Zn₂Sc₂O₅ (No. 160) by r2SCAN → crystallographic density Dx 4.55 g/cm3, signed distance to the hull of all other phases (positive above) 106 meV atom⁻¹, cohesive energy 5.57 eV atom⁻¹
BaNi₃CoO₈ (No. 166) by r2SCAN+U → crystallographic density Dx 4.85 g/cm3, DOS at the Fermi level 0.297 per eV per atom
Mg₈TaO₃(SO₄)₇F (No. 8) by r2SCAN0 → crystallographic density Dx 3.43 g/cm3, signed distance to the hull of all other phases (positive above) 62 meV atom⁻¹
CaZrS3 (C2/m) by r2SCAN+rVV10 → crystallographic density Dx 3.14 g/cm3, cohesive energy 5.50 eV atom⁻¹
Tm2Ti2O7 (Fd-3m) by HSE06 → crystallographic density Dx 7.29 g/cm3, signed distance to the hull of all other phases (positive above) 12 meV atom⁻¹; vs observed: density = 7010 kg/m³
BiAl₄₀N₃₉ (No. 8) by r2SCAN → crystallographic density Dx 3.55 g/cm3, signed distance to the hull of all other phases (positive above) 94 meV atom⁻¹, cohesive energy 5.66 eV atom⁻¹
LiNi₅Sn₃ (No. 156) by r2SCAN → crystallographic density Dx 8.67 g/cm3, signed distance to the hull of all other phases (positive above) 182 meV atom⁻¹, cohesive energy 3.89 eV atom⁻¹, DOS at the Fermi level 0.56 per eV per atom
CsAlSe2 (C2/c) by r2SCAN → crystallographic density Dx 3.79 g/cm3, signed distance to the hull of all other phases (positive above) -109 meV atom⁻¹, cohesive energy 3.73 eV atom⁻¹